r2SCAN gives SrCd2F6 (P-31m) a V/N of 16.6 Å³/atom. r2SCAN predicts that MgPt2In (P4/mmm) has a first-neighbor distance r(Mg–Pt) of 2.82 Å and a first-neighbor distance r(Pt–In) of 2.82 Å.